First-principles data

[harmonic transition-state theory on r²SCAN+rVV10//rev-vdW-DF2] loss of one H atom from adsorbed Si2H6 to the Ir(211) surface, leaving SiH3SiH2* and H*, at a fluorine precoverage of 12.8 atoms per nm², in-plane cell area 1.09 nm² (remark: the same calculation in rev-vdW-DF2 missed its lab check on clean surfaces' barriers; the layer rearranges into a higher form than its reference, and a lower one may exist; the barrier may be too low, as DFT didn't follow the whole path; an earlier saddle may be higher): log10 of the reactive sticking coefficient at 300 °C, neglecting site blocking by the layer = 0.0
[harmonic transition-state theory on rev-vdW-DF2] elementary step HI* → H* + I* on Cl/Rh(111) (Cl precoverage 7.0 nm⁻²), in-plane cell area 1.01 nm² (remark: this method missed its lab check on clean surfaces' barriers; any barrier to entering the layer is left out): log10 of the reactive sticking coefficient at 300 °C, neglecting site blocking by the layer = -0.7
[harmonic transition-state theory on r²SCAN+rVV10//rev-vdW-DF2] H loss from Si3H8* to give SiH3SiHSiH3* and H* on the Si-terminated (112) facet of tetragonal-phase WSi2 already carrying 8.0 Cl adatoms per nm², in-plane cell area 1.24 nm² (remark: the same calculation in rev-vdW-DF2 missed its lab check on clean surfaces' barriers; the layer has a lower arrangement that the search missed; the surface itself rearranges; counts from the reactant's rearranged layer; the top may be too high, as its layer is in a higher form than the reactant's; may include a further rebuilding of the surface): log10 of the reactive sticking coefficient at 300 °C, neglecting site blocking by the layer = -16.0
[harmonic transition-state theory on r²SCAN+rVV10//rev-vdW-DF2] CpRu(CO)2(C2H5)(ads) → CpRu(CO)2(C2H4)(ads) + H(ads) on Ru(10-15) at a CO precoverage of 8.9 nm⁻², in-plane cell area 1.69 nm² (remark: the same calculation in rev-vdW-DF2 missed its lab check on clean surfaces' barriers; any barrier to entering the layer is left out; may be too fast, as any rise to the separated fragments isn't counted): log10 of the reactive sticking coefficient at 300 °C, neglecting site blocking by the layer = 0.0
[harmonic transition-state theory on rev-vdW-DF2] reaction Mo(C6H6)2* → Mo(cyclo[CCHCHCHCHCH])(C6H6)* + H* on Si-terminated tetragonal MoSi2(112) precovered with 4.8 I per nm², in-plane cell area 1.65 nm² (remark: this method missed its lab check on clean surfaces' barriers; the surface itself rearranges; the layer rearranges into a higher form than its reference, and a lower one may exist; any barrier to entering the layer is left out; only an estimate, as no saddle converged; may be too fast, as any rise to the separated fragments isn't counted): log10 of the reactive sticking coefficient at 300 °C, neglecting site blocking by the layer = -5.6
[harmonic transition-state theory on optB88-vdW//rev-vdW-DF2] decomposition of SiH3Cl* to SiH3* + Cl* on Ru/Si-terminated RuSi(110) in the CsCl structure type, preloaded with 13.4 O/nm², in-plane cell area 0.97 nm² (remark: the same calculation in rev-vdW-DF2 missed its lab check on clean surfaces' barriers; the layer has a lower arrangement that the search missed; the barrier may be too high, as the path starts above the reactants' lowest state; the surface itself rearranges; counts from the reactant's rearranged layer; the top may be too high, as its layer is in a higher form than the reactant's; may include a further rebuilding of the surface): log10 of the reactive sticking coefficient at 300 °C, neglecting site blocking by the layer = -24.9
[harmonic transition-state theory on RPBE//rev-vdW-DF2] reaction Ni(CO)4* → Ni(CO)3* + CO* on Ni-terminated δ-Ni2Si(100) (axes b < a < c) precovered with 2.9 N(CH3)2 per nm², in-plane cell area 1.05 nm² (remark: the layer rearranges into a higher form than its reference, and a lower one may exist; the saddle is mainly another motion than the bond's breaking; may be too fast, as any rise to the separated fragments isn't counted): log10 of the reactive sticking coefficient at 300 °C, neglecting site blocking by the layer = -7.5
[harmonic transition-state theory on optB88-vdW//rev-vdW-DF2] reaction MoCp2Cl2* → Mo(cyclo[CCHCHCHCH])CpCl2* + H* on Mo(110) precovered with 5.7 CH3 per nm², in-plane cell area 1.75 nm² (remark: the same calculation in rev-vdW-DF2 missed its lab check on clean surfaces' barriers; any barrier to entering the layer is left out; may be too fast, as any rise to the separated fragments isn't counted): log10 of the reactive sticking coefficient at 300 °C, neglecting site blocking by the layer = 0.0
[harmonic transition-state theory on r²SCAN+rVV10//rev-vdW-DF2] I elimination from adsorbed SiH2I2 to adsorbed SiH2I on Si-terminated IrSi(011) (lattice axes b < a < c) carrying 19.1 Ir/nm², in-plane cell area 1.57 nm² (remark: the same calculation in rev-vdW-DF2 missed its lab check on clean surfaces' barriers; the surface itself rearranges; the saddle is mainly another motion than the bond's breaking): log10 of the fraction of gas-phase collisions with the surface that lead to reaction at 300 °C = 0.0
[harmonic transition-state theory on RPBE//rev-vdW-DF2] TiCl4(ads) → TiCl3(ads) + Cl(ads) on TiSi2(111) (C54 phase, Si termination, I precoverage 5.9 nm⁻²), in-plane cell area 1.36 nm² (remark: the layer has a lower arrangement that the search missed; any barrier to entering the layer is left out; only an estimate, as no saddle converged; may be too fast, as any rise to the separated fragments isn't counted): log10 of the reactive sticking coefficient at 300 °C, neglecting site blocking by the layer = -14.5
[harmonic transition-state theory on rev-vdW-DF2] dissociation of adsorbed RhCl3 into adsorbed RhCl2 and Cl on CH3CH(CH2)CH3-precovered Al/Rh-terminated RhAl(110) (3.0 CH3CH(CH2)CH3/nm²), in-plane cell area 1.01 nm² (remark: this method missed its lab check on clean surfaces' barriers; the layer rearranges into a higher form than its reference, and a lower one may exist; may be too fast, as any rise to the separated fragments isn't counted): log10 of the reactive sticking coefficient at 300 °C, neglecting site blocking by the layer = 0.0
[harmonic transition-state theory on rev-vdW-DF2] the reaction Ru(EtCp)2* → Ru(EtCp)* + (EtCp)* on Al-terminated RuAl(100) precovered with 13.6 H per nm², 1.61 nm² cell (remark: this method missed its lab check on clean surfaces' barriers; any barrier to entering the layer is left out; DFT didn't follow the whole path; may be too fast, as any rise to the separated fragments isn't counted): log10 of the reactive sticking coefficient at 300 °C, neglecting site blocking by the layer = -2.7